Computed values

Within PBEsol, the β-Si₃N₄ (0001) surface (7.3-Å-thick slab) is found to have an E_vac − E_VBM of 5.8 eV.
the Zr₂CN (112̄0) surface in No. 166 (6.5-Å-thick slab) was studied in PBE (remark: doubtful), where its average DOS within approximately ±0.2 eV of the Fermi level equals 0.494 states/eV per atom.